Si₂H₆* → 2 SiH₃* on Cl-precovered Rh(111) (4.0 Cl/nm²) (in-plane cell area 1.01 nm²) was studied in rev-vdW-DF2 (remark: this method missed its lab check on clean surfaces' barriers; an adsorbed state may be short-lived; the path may rise further; only an estimate, as no saddle converged; further bonds break past the saddle), where its reverse activation barrier from the separately adsorbed products equals 3.37 eV.
the reaction Ni(iPr-dad)2* → Ni(CH3CH(CH3)NCHCHNC(CH3)CH3)(iPr-dad)* + H* on Ni/Si-terminated NiSi(111) precovered with 13.0 Si per nm² (1.54 nm² cell, iPr-dad: 1,4-diisopropyl-1,4-diazabutadiene) was studied in rev-vdW-DF2 (remark: this method missed its lab check on clean surfaces' barriers; the surface itself rearranges; the search may have missed a lower arrangement of the layer), where its reverse activation barrier from the separately adsorbed products equals 2.39 eV.
Within RPBE//rev-vdW-DF2, N₂ dissociation (N₂* → 2 N*) on Ir(111) with 7.8 preadsorbed NH per nm² (in-plane cell area 1.03 nm²) (remark: the layer rearranges into a higher form than its reference, and a lower one may exist) is found to have a reverse activation barrier from the separately adsorbed products of 1.85 eV, an energy of the transition state relative to the gas-phase reactant of 4.00 eV and an energy of the transition state less that on the clean surface, both relative to the gas of 1.41 eV.
Within r2SCAN+rVV10//rev-vdW-DF2, the dissociation of adsorbed Co(CH₂CHCH₂)(CO)₃ into adsorbed Co(CH₂CHCH)(CO)₃ and H on Co/Si-terminated CoSi(100) at a preadsorbed Si coverage of 14.1 nm⁻² (in-plane cell area 1.56 nm²) (remark: the same calculation in rev-vdW-DF2 missed its lab check on clean surfaces' barriers; the surface itself rearranges; an adsorbed state may be short-lived; the slab's lower magnetic state isn't used) is found to have a reverse activation barrier from the separately adsorbed products of 2.04 eV.
the HCl(a) → Cl(a) + H(a) step on a tetragonal MoSi₂(112) slab with Si termination and a pre-existing O adlayer of 14.5 atoms per nm² (in-plane cell area 1.24 nm²) was studied in RPBE//rev-vdW-DF2 (remark: the surface itself rearranges; the layer rearranges into a higher form than its reference, and a lower one may exist; the layer has a lower arrangement that the search missed; may include a further rebuilding of the surface), where its reverse activation barrier from the separately adsorbed products equals 2.08 eV.
the reaction Ru(C6H6)(chd)* → Ru(cyclo[CCHCHCHCHCH])(chd)* + H* on Ru(0001) precovered with 3.8 CO per nm² (1.59 nm² cell, chd: 1,3-cyclohexadiene) was studied in RPBE//rev-vdW-DF2, where its reverse activation barrier from the separately adsorbed products equals 1.77 eV.
the reaction Ni(acac)* → Ni* + acac* on Al/Ni-terminated NiAl(110) precovered with 6.4 O per nm² (0.94 nm² cell, acac: acetylacetonate) was studied in RPBE//rev-vdW-DF2 (remark: the saddle has no imaginary mode on a rigid slab; the search may have missed a lower arrangement of the layer), where its reverse activation barrier from the separately adsorbed products equals 0.49 eV and its energy of the transition state less that on the clean surface, both relative to the gas equals 0.00 eV.
Within rev-vdW-DF2, the reaction Si3H8* → SiH3SiHSiH3* + H* on Si-terminated CoSi2(111) precovered with 6.3 CH2CHCH2 per nm² (1.12 nm² cell) (remark: this method missed its lab check on clean surfaces' barriers; the surface itself rearranges; an adsorbed state may be short-lived; the search may have missed a lower arrangement of the layer; the barrier may be too low, as DFT didn't follow the whole path) is found to have a reverse activation barrier from the separately adsorbed products of 0.94 eV.